DFT results

Q: What does rev-vdW-DF2 give for the reaction Ir(hfac)* + O* → Ir(CF3C(O)CC(CF3)O)* + OH* on Ir(211) (hfac: hexafluoroacetylacetonate) (remark: this method puts whole depositions too far uphill)?
A: The ΔE_rxn (species adsorbed separately) is 0.08 eV.

Q: What does TASK on r²SCAN geometries give for 3C-SiC (F-43m) with Sn on 0.926% of the C sites (4.5×10²⁰ cm⁻³) (periodic array of neutral dopants, at the undoped r2SCAN lattice, no spin-orbit coupling) (remark: not checked against measurements)?
A: The doped-to-undoped conduction band velocity ratio at the filling level for one electron per dopant, corrected for supercell band folding is 1, the conduction-band spectral weight after unfolding, at the energy one electron per impurity atom would reach is 90 %, the projection of the conduction band onto Sn atoms at the Fermi energy for one electron per dopant atom is 1.9 % and the replaced-atom character of the undoped conduction band at the energy corresponding to a filling of one electron per dopant is 0.3 %.

Q: What does B3LYP-D4/C-PCM give for the second intermediate (Int2) for H2PO4⁻ attack on Ge(OH)3-OGe(OH)3 (a cluster representing GeO2) leading to Ge–O bond rupture in water (3 further explicit waters, etchant at 1 mol/L, associative path; at this point: adduct)?
A: The length of the Ge–O bond to the leaving group is 2.153 Å.

Task: estimate the ωB97M(2)//PBE0-D3(BJ) result for the gas-phase reaction Ru(dmpd)2 → Ru(CH3C(CH2)CHC(CH2)CH2) + Hdmpd (Hdmpd: 2,4-dimethyl-1,3-pentadiene, dmpd: 2,4-dimethylpentadienyl) (remark: not checked against measurements; far from the other functionals).
Answer: 298 K enthalpy of reaction 449.0 kJ/mol

Task: estimate the HSE06 ΔSCF result for an O atom (bonded to 3 Hf at 2.03 to 2.12 Å; 2.8 Å from the defect's centre; 5.8 Å into the amorphous HfO2 from the interface) at interstitial H (charge -1; 4.2 Å into the amorphous HfO2 from the interface) in a stack of amorphous HfO2 on amorphous Al2O3 (remark: atoms' shifts narrowly missed their lab check; one small model of the interface; includes a wider rearrangement of the stack).
Answer: O 1s core-level shift relative to the same atom in the defect-free structure -0.12 eV

Task: estimate the scalar-relativistic PBE0 result for an isolated system of one neutral fluorine atom and one neutral iridium atom (lowest electronic state found, relative to the separate atoms) (remark: not checked against measurements; lacks spin-orbit coupling, which matters here).
Answer: pair potential V(r) at r = 0.8 Å 175.3 eV, pair potential V(r) at r = 0.9 Å 103.3 eV, pair potential V(r) at r = 1 Å 60.64 eV, pair potential V(r) at r = 1.1 Å 34.24 eV, pair potential V(r) at r = 1.2 Å 17.87 eV and pair potential V(r) at r = 1.3 Å 7.937 eV

Q: What does r²SCAN with semicore states give for an O atom (bonded to 2 In and 1 Ga at 1.86 to 2.12 Å) in non-crystalline In–Ga–Zn oxide with [In]:[Ga]:[Zn] = 2:1:2 (defect-free, quenched sample 2) (remark: such values missed their lab check; a learned potential made the glass)?
A: The C_Q (e²qQ/h) of ¹⁷O is 4.45 MHz.

Q: What does transition-state theory on HSE06-D3(BJ)//r²SCAN+rVV10 give for the reaction O-H* + Si(nPr)(OMe)3 → O-Si(nPr)(OMe)2* + MeOH (first ligand exchange) on amorphous SiO2 with 4.1 OH per nm² (1.45 nm² cell) (remark: r2SCAN+rVV10 missed its lab check on barriers; one patch of a glass that a learned potential made)?
A: The lg(k/s⁻¹), adsorbed state → TS, at 100 °C is -8.1, the lg(k/s⁻¹), adsorbed state → TS, at 200 °C is -3.7, the lg(k/s⁻¹), adsorbed state → TS, at 300 °C is -0.8 and the lg(k/s⁻¹), adsorbed state → TS, at 400 °C is 1.2.

Q: What does DFT-PBEsol give for the band of the antisymmetric Sn-H stretch of SnH3 bonded to Si (2 modes per cell) at the reacting site after the step SnH4(g) → SnH3* + H* (at an adatom and the nearest rest atom (bare Si and bare Si)) on clean Si(111)-2×2 with adatoms (1.5 nm² cell) (remark: the product may have lower forms)?
A: The ω_harm (intensity-weighted mean) is 1864 cm^-1.

Q: What does PBE0-D3(BJ)//ωB97X-D3(BJ) give for the gas-phase dissociative ionization e⁻ + Si(O)HBr → SiOBr + H⁺ + 2 e⁻ (remark: not checked against measurements)?
A: The thermochemical threshold at 0 K is 16.94 eV.

Q: What does rev-vdW-DF2//r²SCAN+rVV10 give for the reaction HfCp(NMe2)3 → Hf(C5H5)(NMe2)2* + NMe2* (HfCp(NMe2)3 = (cyclopentadienyl)tris(dimethylamido)hafnium) on clean TiN(100) surface (1.16 nm² cell) (remark: r2SCAN+rVV10 missed its lab check on barriers; a higher saddle may lie on the way; crowded by its periodic images)?
A: The activation energy from the adsorbed state is 0.88 eV and the transition-state energy relative to the separated reactants is -0.77 eV.

Q: What does scalar-relativistic Hartree-Fock give for an isolated system of one neutral selenium atom and one neutral gold atom (lowest electronic state found, relative to the separate atoms) (remark: not checked against measurements)?
A: The pair potential V(r) at r = 0.8 Å is 578.4 eV, the pair potential V(r) at r = 0.9 Å is 357.5 eV, the pair potential V(r) at r = 1 Å is 222.7 eV, the pair potential V(r) at r = 1.1 Å is 139.1 eV, the pair potential V(r) at r = 1.2 Å is 87.37 eV and the pair potential V(r) at r = 1.3 Å is 55.21 eV.

Q: What does B2GP-PLYP-D3(BJ)//ωB97X-D3(BJ) give for the gas-phase dissociative electron attachment e⁻ + Sn(OMe) → Sn⁻ + OCH3 (remark: not checked against measurements)?
A: The thermochemical threshold at 0 K is 2.07 eV.

Q: What does HSE06 on r²SCAN geometries give for an O atom (bonded to 1 In, 1 Ga and 1 Zn at 1.80 to 2.09 Å) in low-density a-InGaZnO4 (ρ = 5.24 g/cm³) (defect-free, quenched sample 5) (remark: such values missed their lab check; a learned potential made the glass)?
A: The C_Q (e²qQ/h) of ¹⁷O is 5.96 MHz.

Q: What does r²SCAN+rVV10 give for tricarbonyl(1,3-cyclohexadiene)ruthenium adsorbed on a full inhibitor layer of trimethoxy(propyl)silane (bound by Si(nPr)(OMe)3 → SiC6H15O3* + ½ H2; 1.9 per nm²) on Ru(0001) (clean surface) (1.57 nm² cell) (remark: it binds more strongly between the inhibitors)?
A: The shortest H···H distance between the molecule and an inhibitor is 2.18 Å, the Δz of the precursor's Ru from the undisturbed layer's top heavy atom, positive above it is 1.7 Å and the net charge of the adsorbed molecule by Bader charge analysis is -0.01 e.

Task: estimate the DD-r²SCAN result for H_i-H_i in monoclinic hafnium oxide [P2_1/c, No. 14] (in its lowest form at each charge) (remark: not checked against measurements).
Answer: defect relaxation volume for q = 0 3.6 Å^3, biaxial strain coefficient of the formation energy, (001) plane, tensile strain positive, charge state q = 0 -64 meV/% and strain coefficient of the formation energy for uniaxial stress along [100], tension positive, charge state q = 0 -8 meV/%

Q: What does r²SCAN-D4//PBE0-D3(BJ) give for the gas-phase reaction SiH3(NSi2H6) → SiH2 + disilazane (NSi2H6: disilylamido) (remark: not checked against measurements)?
A: The molar enthalpy of reaction, Δ_rH_m, at 298 K is 301.3 kJ/mol.

Task: estimate the optB88-vdW//rev-vdW-DF2 result for the bond scission of adsorbed CH2C(CH)N that gives CH2CN* and CH* on the Si-terminated (10-12) surface of TaSi2 (remark: the same calculation in rev-vdW-DF2 missed its lab check).
Answer: forward barrier E_a,fwd, referenced to the adsorbed reactant 0.78 eV

Q: What does HSE06 (partly with r²SCAN force constants) + T-matrix and Boltzmann transport give for P_Al in aluminum antimonide (neutral, 1e20 defects/cm³) (remark: the same calculation in r2SCAN missed its lab check; from a small supercell, whose images affect the defect strongly)?
A: The average phonon-defect scattering rate at 0.5 THz is 0.77 ns⁻¹, the average phonon-defect scattering rate at 1 THz is 30 ns⁻¹, the average phonon-defect scattering rate at 1.5 THz is 230 ns⁻¹, the average phonon-defect scattering rate at 2 THz is 81 ns⁻¹ and the average phonon-defect scattering rate at 3 THz is 52 ns⁻¹.

Task: estimate the scalar-relativistic CCSD(T) result for an isolated system of one neutral sodium atom and one neutral rubidium atom (lowest electronic state found, spin-unrestricted) (remark: unlike r2SCAN's).
Answer: net unpaired electron count at an internuclear distance of 0.3 Å 2, net unpaired electron count at an internuclear distance of 0.35 Å 2, net unpaired electron count at an internuclear distance of 0.4 Å 2, net unpaired electron count at an internuclear distance of 0.45 Å 2, net unpaired electron count at an internuclear distance of 0.5 Å 2 and net unpaired electron count at an internuclear distance of 0.6 Å 2

Q: What does DFT-PBEsol give for V_Lu in lutetium monosilicide [Cmcm, No. 63] (remark: the same calculation in r2SCAN missed its lab check on diffusion in compounds)?
A: The effective formation energy at 300 °C and exact stoichiometry is 2.25 eV.

Task: estimate the RPBE//rev-vdW-DF2 result for the reaction HI* → H* + I* on Si-terminated TiSi(210) (axes b < c < a) (remark: the saddle is mainly another motion than the bond's breaking).
Answer: forward barrier E_a,fwd, referenced to the adsorbed reactant 0.14 eV and apparent activation energy relative to the gas-phase reactant -0.06 eV

Q: What does CCSD(T)//ωB97X-D3(BJ) give for the gas-phase dissociative ionization e⁻ + CHF3 → CHF2⁺ + F + 2 e⁻?
A: The thermochemical threshold at 0 K is 14.10 eV.

Task: estimate the DFT-HSE06 result for Mo_Al in α-alumina [R-3c, No. 167].
Answer: Mo–O nearest-neighbour bond length for charge -3 2.17 Å and off-center displacement of Mo (charge state -3) 0.05 Å

Task: estimate the DFT-r2SCAN result for magnesium oxide [Fm-3m, No. 225] (in tension along [111], other stresses relaxed).
Answer: strain energy at 1% tensile strain 1.1 meV/atom, strain energy at 2.5% tensile strain 6.5 meV/atom, strain energy at 5% tensile strain 25.7 meV/atom, strain energy at 7.5% tensile strain 57.0 meV/atom, strain energy at 10% tensile strain 99.9 meV/atom and strain energy at 12.5% tensile strain 153.5 meV/atom

Q: What does r²SCAN+rVV10//rev-vdW-DF2 give for the dissociation of adsorbed MoOCl3 into adsorbed MoOCl2 and Cl on Mo(321) (remark: the same calculation in rev-vdW-DF2 missed its lab check; it probably has a faster way to split; no saddle, as the path falls straight to the products)?
A: The forward barrier on the proposed reaction coordinate, measured from the adsorbed reactant is 0.00 eV and the apparent activation energy along the proposed path, relative to the reactant in the gas phase is -6.96 eV.

Task: estimate the DFT-r2SCAN result for an O vacancy near the interface of SiO2 on Si3N4 (0.4 Å into the amorphous Si3N4 from interface 2, at a site bonded to 2 Si) (remark: one site in one model; a metastable level in HSE06; the glass itself may hold the carrier; the same calculation in HSE06 missed its lab check).
Answer: +2/+1 CTL referenced to the VBM of amorphous Si3N4 0.29 eV

Task: estimate the r²SCAN-D4//ωB97X-D3(BJ) result for the gas-phase reaction e + SiF2(OSiH3) → SiF(OSiH3) + F⁺ + 2e (remark: not checked against measurements).
Answer: thermochemical threshold at 0 K 22.36 eV

Task: estimate the PBEsol on r²SCAN+rVV10 geometries result for a freestanding (11-20)-oriented film of wurtzite AlN (P63mc, 10 cation layers thick) (with 1 NH3 taken up on each face per 27 Å² cell) (remark: not checked against measurements; sensitive to the arrangement of H).
Answer: magnitude of the vacuum-level step across the film 0.00 eV

Q: What does DFT-PBEsol give for pseudomorphic tungsten on aluminum (111) (remark: the same calculation in r2SCAN+rVV10 missed its lab check on wetting)?
A: The differential formation energy per atom of monolayer 1, unstrained bulk metal reference (wetting if negative) is 1.22 eV, the energy per atom to add ML 2, referenced to strain-free bulk metal is 0.19 eV, the energy per atom to add ML 3, referenced to strain-free bulk metal is 0.41 eV, the change in surface energy on adding the first monolayer, relative to the bulk metal is 2.81 J m⁻², the energy released per atom on forming the first monolayer from free gas-phase atoms (positive if exothermic) is 7.92 eV and the energy of the substrate-capped first monolayer relative to the uncapped overlayer, per film atom is -1.07 eV.

Task: estimate the PBEsol on r²SCAN+rVV10 geometries result for r-TiO2 (rutile phase) ((001) film strained 50% of the way to the lattice of RhO2, space group P42/mnm, the ideal rutile cell's axes a ≤ b) (remark: not checked against measurements).
Answer: average Born effective charge of Ti along the a axis 6.43 e, bb component of the Born effective charge tensor averaged over Ti sites 6.43 e, mean Ti Born charge Z* parallel to the c axis 7.57 e, average Born effective charge of O along the a axis -3.21 e, bb component of the Born effective charge tensor averaged over O sites -3.21 e and mean O Born charge Z* parallel to the c axis -3.79 e

Q: What does PBE0-D3(BJ)//ωB97X-D3(BJ) give for dissociative electron ionisation of an isolated SnH(NH2)2 molecule into Sn(NH2)2⁺, atomic hydrogen and 2 outgoing electrons (remark: not checked against measurements)?
A: The thermochemical threshold at 0 K is 9.43 eV.